First-principles data

At the HSE06 level, Li4Ge4AsP3 (R3m) shows a bulk modulus B0 of 40 GPa.

At the MS2 level, Rb2YScSe4 (rubidium yttrium scandium selenide) (P2/m, #10) (uniaxial ε_[001] = +2.4%, ε⊥ = 0) shows a theoretical bandgap of 1.99 eV.

At the MACE-MPA-0 (machine-learned potential) level, Cu2GaScS4 (copper gallium scandium sulfide) (I-42m, #121) shows an elastic stiffness c44 of 25.65 GPa and a Poisson's ratio from the Hill-averaged bulk and shear moduli of 0.371.

At the GGA-PBEsol level, Pd2AuZn3 intermetallic (P4/mmm, #123) shows an electronic DOS in a window of about ±0.2 eV centered on the Fermi energy of 0.275 states/eV per atom, a G_VRH of 32.86 GPa, a Young's modulus E in the Hill approximation of 92.13 GPa, an elastic stiffness c11 of 205.9 GPa, an elastic stiffness c12 of 117.5 GPa and an elastic stiffness c13 of 152.5 GPa.

According to LDA, ZnAsSe (P-3m1, #164) has a volume per atom of 24.7 Å3/atom.

At the SCAN level, NaGeAs (R3m, #160) shows a hole effective mass mh* harmonically averaged over directions of 0.370 m_0.

According to PET-OMat-S (machine-learned potential), PdPt5Ag2 intermetallic (Immm, #71) (ε_[001] = +0.8%, uniaxial) (remark: without LO-TO splitting) has an ω_max(Γ) of 207 cm-1.

At the LDA level, BaCaMgTe3 (barium calcium magnesium telluride) (Cmcm, #63) (remark: doubtful: it includes the strain energy of another functional's geometry) shows a formation energy per atom of -1.41 eV per atom.